Computed values

AuCuSn2 (space group R3) by PBE → cell length a 7.492 angstrom, unit cell dimension c 16.03 angstrom, volumetric mass density 9.552 g cm⁻³, mean distance to the closest neighbouring atom 2.686 angstrom
magnesium cobalt oxide MgCo7O8 (space group P3m1), +0.75% uniaxial deformation along [0001] by PBE (remark: not the ground state) → largest atomic spin magnetic moment 2.553 Bohr magnetons, strain energy 0.286 meV/atom, uniaxial stress σ (positive in tension) 1.073 GPa
Ba2FeTeO6 (space group I4/mmm) by PBEsol → cell length a 5.768 angstrom, unit cell dimension c 8.156 angstrom, volumetric mass density 6.781 g cm⁻³, mean distance to the closest neighbouring atom 2.206 angstrom
lanthanum scandium oxide La3ScO6 (space group Pm), with the lattice vectors of La3YO6 by PBE → mean distance to the closest neighbouring atom 2.244 angstrom, ⟨d⟩ from the Sc site to its 4 NNs 2.044 angstrom